Relaxed structures from a DFT study of the reaction SiH3Cl* → SiH2Cl* + H* on Si-terminated C54-TiSi2(111) precovered with 5.9 I per nm²

They can include metastable forms and reference structures, such as a clean host or a free molecule. Learned potentials proposed many of the starting structures, and made any amorphous part.

A slab (I8Si48Ti24), relaxed in rev-vdW-DF2 with the first 30 atoms held:
80
Lattice="11.8869 0 0 -3.2621 11.4608 0 0 0 25" pbc="T T F"
Si 0.07 2.651 6
Si 6.014 2.651 6
Si 2.945 6.471 6
Si 8.889 6.471 6
Si -0.123 10.292 6
Si 5.82 10.292 6
Si 3.042 1.896 6.934
Si 8.986 1.896 6.934
Si -0.026 5.716 6.934
Si 5.917 5.716 6.934
Si 2.849 9.536 6.934
Si 8.792 9.536 6.934
Ti 5.072 0.384 7.256
Ti 11.016 0.384 7.256
Ti 2.004 4.204 7.256
Ti 7.947 4.204 7.256
Ti -1.065 8.024 7.256
Ti 4.879 8.024 7.256
Ti -0.968 3.448 8.19
Ti 4.975 3.448 8.19
Ti 1.907 7.269 8.19
Ti 7.85 7.269 8.19
Ti -1.162 11.089 8.19
Ti 4.782 11.089 8.19
Si 1.062 1.936 8.512
Si 7.005 1.936 8.512
Si 3.937 5.757 8.512
Si 9.88 5.757 8.512
Si 0.868 9.577 8.512
Si 6.812 9.577 8.512
Si 3.979 1.205 9.43
Si 9.91 1.223 9.437
Si 0.914 5.005 9.444
Si 6.866 5.046 9.441
Si -2.183 8.846 9.441
Si 3.79 8.867 9.434
Si 2.92 3.446 9.686
Si 8.86 3.467 9.746
Si -0.179 7.261 9.698
Si 5.781 7.287 9.733
Si 2.727 11.11 9.723
Si 8.639 11.12 9.723
Si 5.911 2.716 10.528
Si -0.222 10.359 10.487
Si -0.033 2.644 10.623
Si 2.868 6.543 10.555
Si 8.797 6.492 10.607
Si 5.723 10.308 10.597
Ti 2.042 1.165 11.116
Ti 7.943 1.151 11.134
Ti -1.051 4.954 11.096
Ti 4.868 4.99 11.062
Ti 1.79 8.816 11.059
Ti 7.756 8.786 11.145
Ti 1.888 4.147 11.856
Ti 4.968 0.411 11.989
Ti 10.929 0.395 11.987
Ti 7.867 4.296 12
Ti -1.139 7.962 11.969
Ti 4.722 8.074 11.992
Si 6.708 6.549 12.142
Si 3.671 10.35 12.144
Si 3.935 2.734 12.198
Si 9.84 2.71 12.194
Si 0.887 6.469 12.225
Si -2.216 10.307 12.224
Si 0.114 10.052 12.828
Si 6.266 2.438 12.88
Si 3.24 6.043 12.892
Si 0.06 3.006 13.222
Si 8.802 6.783 13.188
Si 5.823 10.48 13.162
I -2.908 11.382 14.572
I 0.011 7.362 14.657
I 7.348 3.684 14.848
I 4.201 7.481 14.806
I 1.283 11.294 14.859
I 8.185 7.345 15.615
I 5.302 10.968 15.642
I -0.38 3.54 15.683
